Calculated properties

An O atom (bonded to 3 Ga; 3.45 Å from the defect) at interstitial H (charge -1; as a hydroxyl; nearest metals Ga at 2.4 Å, Zn at 2.4 Å, Ga at 2.7 Å, Ga at 2.9 Å and Ga at 2.9 Å) in amorphous Ga-Zn-O with Ga:Zn = 2:1 was studied in r2SCAN (remark: such values missed their lab check; a learned potential made the glass; metals trap two of the electrons, and in HSE06 such forms are almost never as stable as charge +1; includes a lasting rearrangement of the glass), where its quadrupole coupling C_Q of ¹⁷O equals 5.49 MHz and its field-gradient asymmetry η equals 0.58.
Within r²SCAN with semicore states, an O atom (bonded to 3 Ga at 1.81 to 1.88 Å) in non-crystalline Ga2O3 (defect-free, quenched sample 2) (remark: such values missed their lab check; a learned potential made the glass) is found to have a quadrupole coupling C_Q of ¹⁷O of 5.14 MHz.
An O atom (bonded to 2 Ga and 1 Zn; 3.70 Å from the defect) at an O vacancy holding one H (charge -1; as H on metal; the missing O was bonded to 2 In and 2 Zn; nearest metals In at 1.7 Å, Zn at 1.8 Å, In at 2.1 Å, Zn at 2.3 Å and Ga at 3.4 Å) in low-density non-crystalline InGaZnO4 (mass density 5.24 g/cm³) was studied in r2SCAN (remark: such values missed their lab check; a learned potential made the glass; it may ionize in a larger cell; metals trap two of the electrons, and in HSE06 such forms are almost never as stable as charge +1), where its quadrupole coupling C_Q of ¹⁷O equals 4.37 MHz and its field-gradient asymmetry η equals 0.68.
Within LAK on r²SCAN geometries, an O atom (bonded to 4 Zn; 3.29 Å from the defect) at an O vacancy (charge 0; the missing O was bonded to 2 In and 2 Zn; nearest metals In at 1.4 Å, Zn at 2.2 Å, Zn at 2.6 Å, Zn at 2.6 Å and In at 2.7 Å) in amorphous 5:1:6 indium-gallium-zinc oxide (remark: such values missed their lab check; a learned potential made the glass; the sign means little, as η is near 1) is found to have a quadrupole coupling C_Q of ¹⁷O of -2.70 MHz.
An O atom (bonded to 2 In and 1 Zn; 2.61 Å from the defect) at interstitial H (charge +1; as a hydroxyl; nearest metals Zn at 2.5 Å, Zn at 2.5 Å, Zn at 2.5 Å, Ga at 3.2 Å and Ga at 3.2 Å) in amorphous In-Ga-Zn oxide (In:Ga:Zn = 1:2:1) was studied in LAK on r²SCAN geometries (remark: such values missed their lab check; a learned potential made the glass), where its quadrupole coupling C_Q of ¹⁷O equals 5.24 MHz.
Within HSE06 on r²SCAN geometries, an O atom (bonded to 1 In and 3 Zn; 3.59 Å from the defect) at an O vacancy holding two H (charge +2; as one H on metal and a hydroxyl; the missing O was bonded to 2 In and 2 Zn; nearest metals Zn at 2.0 Å, In at 2.1 Å, In at 2.6 Å, Zn at 3.0 Å and Zn at 3.0 Å) in amorphous In-Zn-O with In:Zn = 1:2 (remark: such values missed their lab check; a learned potential made the glass) is found to have a quadrupole coupling C_Q of ¹⁷O of 2.02 MHz.
An O atom (bonded to 2 In, 1 Ga and 1 Zn at 1.88 to 2.23 Å) in amorphous 2:1:2 indium-gallium-zinc oxide (defect-free, quenched sample 3) was studied in r2SCAN (remark: such values missed their lab check; a learned potential made the glass), where its quadrupole coupling C_Q of ¹⁷O equals 4.44 MHz and its field-gradient asymmetry η equals 0.56.
Within LAK on r²SCAN geometries, an O atom (bonded to 3 In and 1 Zn at 2.08 to 2.27 Å) in amorphous In-Zn-O with In:Zn = 5:1 (defect-free, quenched sample 2) (remark: such values missed their lab check; a learned potential made the glass) is found to have a quadrupole coupling C_Q of ¹⁷O of -1.88 MHz.
An O atom (bonded to 3 In and 1 Zn; 3.69 Å from the defect) at an O vacancy holding one H (charge -1; as H on metal; the missing O was bonded to 3 In and 1 Zn; nearest metals In at 1.7 Å, In at 2.0 Å, In at 2.3 Å, In at 3.5 Å and In at 3.9 Å) in amorphous In-Ga-Zn oxide (In:Ga:Zn = 10:1:1) was studied in r2SCAN (remark: such values missed their lab check; a learned potential made the glass; it may ionize in a larger cell; metals trap two of the electrons, and in HSE06 such forms are almost never as stable as charge +1), where its quadrupole coupling C_Q of ¹⁷O equals 1.45 MHz and its field-gradient asymmetry η equals 0.85.
An O atom (bonded to 2 In and 1 Ga; 3.73 Å from the defect) at interstitial H (charge -1; as a hydroxyl; nearest metals Ga at 2.4 Å, In at 2.6 Å, In at 2.7 Å, In at 2.8 Å and In at 3.2 Å) in amorphous 4:1:1 indium-gallium-zinc oxide was studied in r2SCAN (remark: such values missed their lab check; a learned potential made the glass; metals trap two of the electrons, and in HSE06 such forms are almost never as stable as charge +1; includes a lasting rearrangement of the glass), where its quadrupole coupling C_Q of ¹⁷O equals 5.81 MHz and its field-gradient asymmetry η equals 0.46.
An O atom (bonded to 2 Ga; to 3 Ga without the defect; 1.82 Å from the defect) at an O vacancy (charge 0; the missing O was bonded to 3 Ga; nearest metals Ga at 1.5 Å, Ga at 1.8 Å, Ga at 2.1 Å, Ga at 3.2 Å and Ga at 3.5 Å) in amorphous In-Ga oxide (In:Ga = 1:5) was studied in LAK on r²SCAN geometries (remark: such values missed their lab check; a learned potential made the glass), where its quadrupole coupling C_Q of ¹⁷O equals -6.47 MHz.
An O atom (bonded to 3 In and 1 Ga; 3.01 Å from the defect) at an O vacancy (charge 0; the missing O was bonded to 1 In and 3 Ga; nearest metals In at 1.5 Å, Ga at 1.6 Å, Ga at 2.7 Å, Ga at 2.7 Å and Ga at 3.1 Å) in amorphous In-Ga oxide (In:Ga = 1:1) was studied in r2SCAN (remark: such values missed their lab check; a learned potential made the glass; includes a lasting rearrangement of the glass), where its quadrupole coupling C_Q of ¹⁷O equals 4.23 MHz and its field-gradient asymmetry η equals 0.03.
Within r²SCAN with semicore states, an O atom (bonded to 3 In and 1 Zn at 2.06 to 2.19 Å) in amorphous 1:1:2 indium-gallium-zinc oxide (defect-free, quenched sample 3) (remark: such values missed their lab check; a learned potential made the glass) is found to have a quadrupole coupling C_Q of ¹⁷O of 1.32 MHz.
Within r2SCAN, an O atom (bonded to 1 Ga and 3 Zn; 2.89 Å from the defect) at interstitial H (charge -1; as H on metal; nearest metals Ga at 1.5 Å, In at 2.3 Å, Zn at 2.5 Å, Zn at 2.5 Å and Zn at 3.1 Å) in amorphous In-Ga-Zn oxide (In:Ga:Zn = 1:1:4) (remark: such values missed their lab check; a learned potential made the glass; usually not the lowest form at this charge; includes a lasting rearrangement of the glass) is found to have a quadrupole coupling C_Q of ¹⁷O of -3.27 MHz and a field-gradient asymmetry η of 0.61.
Within r2SCAN, an O atom (bonded to 2 In and 2 Zn; 3.70 Å from the defect) at an O vacancy holding one H (charge -1; as H on metal; the missing O was bonded to 4 In; nearest metals In at 1.9 Å, In at 2.0 Å, In at 2.3 Å, In at 2.3 Å and Ga at 3.5 Å) in amorphous 3:1:2 indium-gallium-zinc oxide (remark: such values missed their lab check; a learned potential made the glass; metals trap two of the electrons, and in HSE06 such forms are almost never as stable as charge +1) is found to have a quadrupole coupling C_Q of ¹⁷O of 2.10 MHz and a field-gradient asymmetry η of 0.66.
Within LAK on r²SCAN geometries, an O atom (bonded to 3 In and 1 Zn; 3.24 Å from the defect) at an O vacancy holding one H (charge +1; as H on metal; the missing O was bonded to 3 In and 1 Zn; nearest metals Zn at 1.6 Å, In at 2.1 Å, In at 2.6 Å, Zn at 3.0 Å and In at 3.0 Å) in amorphous 5:1:3 indium-gallium-zinc oxide (remark: such values missed their lab check; a learned potential made the glass) is found to have a quadrupole coupling C_Q of ¹⁷O of -2.42 MHz.
An O atom (bonded to 2 Ga and 1 Zn; 2.61 Å from the defect) at an O vacancy holding two H (charge +2; as one H on metal and a hydroxyl; the missing O was bonded to 1 In, 1 Ga and 2 Zn; nearest metals Ga at 1.7 Å, Zn at 2.1 Å, Zn at 2.3 Å, In at 2.8 Å and Ga at 3.5 Å) in amorphous 1:3:2 indium-gallium-zinc oxide was studied in r2SCAN (remark: such values missed their lab check; a learned potential made the glass), where its quadrupole coupling C_Q of ¹⁷O equals 5.46 MHz and its field-gradient asymmetry η equals 0.07.
An O atom (bonded to 1 In and 2 Zn at 1.87 to 2.06 Å) in amorphous In-Zn-O with In:Zn = 1:1 (defect-free, quenched sample 1) was studied in LAK on r²SCAN geometries (remark: such values missed their lab check; a learned potential made the glass), where its quadrupole coupling C_Q of ¹⁷O equals 3.45 MHz.
An O atom (bonded to 2 Ga and 1 Zn; 3.37 Å from the defect) at an O vacancy holding one H (charge +1; as H on metal; the missing O was bonded to 2 In and 2 Ga; nearest metals In at 2.0 Å, Ga at 2.3 Å, In at 2.3 Å, Ga at 2.4 Å and In at 2.9 Å) in amorphous In-Ga-Zn oxide (In:Ga:Zn = 3:2:1) was studied in r2SCAN (remark: such values missed their lab check; a learned potential made the glass; the sign means little, as η is near 1), where its quadrupole coupling C_Q of ¹⁷O equals 4.10 MHz and its field-gradient asymmetry η equals 0.94.
An O atom (bonded to 3 In and 1 Zn at 1.94 to 2.29 Å) in amorphous In-Zn-O with In:Zn = 2:1 (defect-free, quenched sample 1) was studied in r2SCAN (remark: such values missed their lab check; a learned potential made the glass), where its quadrupole coupling C_Q of ¹⁷O equals -2.33 MHz and its field-gradient asymmetry η equals 0.49.
An O atom (bonded to 4 Zn; 3.08 Å from the defect) at interstitial H (charge -1; as H on metal; nearest metals Zn at 1.6 Å, Zn at 2.7 Å, Zn at 2.8 Å, Zn at 3.0 Å and Zn at 3.2 Å) in amorphous Ga-Zn-O with Ga:Zn = 1:5 was studied in r2SCAN (remark: such values missed their lab check; a learned potential made the glass; usually not the lowest form at this charge; includes a lasting rearrangement of the glass), where its quadrupole coupling C_Q of ¹⁷O equals -1.72 MHz and its field-gradient asymmetry η equals 0.85.
An O atom (bonded to 1 In, 2 Ga and 1 Zn; 2.80 Å from the defect) at an O vacancy (charge +2; the missing O was bonded to 2 In and 1 Ga; nearest metals In at 2.2 Å, Ga at 2.7 Å, Zn at 2.7 Å, In at 2.7 Å and Zn at 3.0 Å) in amorphous 2:1:1 indium-gallium-zinc oxide was studied in HSE06 on r²SCAN geometries (remark: such values missed their lab check; a learned potential made the glass), where its quadrupole coupling C_Q of ¹⁷O equals 3.10 MHz.
Within HSE06 on r²SCAN geometries, an O atom (bonded to 1 In and 3 Ga; 3.95 Å from the defect) at interstitial H (charge -1; as a hydroxyl; nearest metals Ga at 2.5 Å, In at 2.6 Å, Ga at 2.7 Å, In at 2.7 Å and In at 3.5 Å) in amorphous In-Ga oxide (In:Ga = 1:2) (remark: such values missed their lab check; a learned potential made the glass; metals trap two of the electrons, and in HSE06 such forms are almost never as stable as charge +1; includes a lasting rearrangement of the glass; the sign means little, as η is near 1) is found to have a quadrupole coupling C_Q of ¹⁷O of 1.66 MHz.
An O atom (bonded to 3 Ga; 2.86 Å from the defect) at interstitial H (charge +1; as a hydroxyl; nearest metals Ga at 2.2 Å, Zn at 2.4 Å, Zn at 2.5 Å, Zn at 2.6 Å and Ga at 2.7 Å) in amorphous Ga-Zn-O with Ga:Zn = 1:1 was studied in HSE06 on r²SCAN geometries (remark: such values missed their lab check; a learned potential made the glass), where its quadrupole coupling C_Q of ¹⁷O equals 5.05 MHz.
Within LAK on r²SCAN geometries, an O atom (bonded to 3 In; 3.86 Å from the defect) at interstitial H (charge -1; as H on metal; nearest metals In at 1.9 Å, In at 1.9 Å, In at 2.7 Å, In at 2.7 Å and In at 3.4 Å) in non-crystalline In2O3 (remark: such values missed their lab check; a learned potential made the glass; usually not the lowest form at this charge; includes a lasting rearrangement of the glass) is found to have a quadrupole coupling C_Q of ¹⁷O of 4.23 MHz.
An O atom (bonded to 3 In and 1 Zn; 3.78 Å from the defect) at interstitial H (charge +1; as a hydroxyl; nearest metals Zn at 2.5 Å, In at 2.6 Å, In at 2.9 Å, In at 3.1 Å and Ga at 3.2 Å) in amorphous 4:2:3 indium-gallium-zinc oxide was studied in HSE06 on r²SCAN geometries (remark: such values missed their lab check; a learned potential made the glass), where its quadrupole coupling C_Q of ¹⁷O equals 2.67 MHz.